Calculated properties

With r²SCAN+rVV10 shifted to the HSE06 gap, we obtain for U2H2I3Br [P3m1, trigonal] an index of refraction at 589 nm for light polarized perpendicular to the c-axis of 2.76 and a n_c(589 nm) of 2.34.
Calculations on C12H11ClN4O [P-1, triclinic] with r²SCAN+rVV10 shifted to the HSE06 gap yield a refractive index for 589 nm light polarised at an angle of 29° to the b-axis of 1.67, a refractive index (589 nm, 31° from c) of 1.89 and a 589 nm refractive index along an indicatrix axis inclined at 48° to a of 2.15.